First-principles data

compound & space group & theory & result \\
\hline
Rb2Nb2P2S11 & P21/m & r²SCAN & non-SOC r2SCAN band gap 1.37 eV \\
Y₇P₃ & P6₃mc & r²SCAN & Curie temp. 39 K; magnetic transition temperature from mean-field theory (MFT) 83 K; Curie–Weiss temperature 83 K; bandwidth of spin-wave excitations 167 meV \\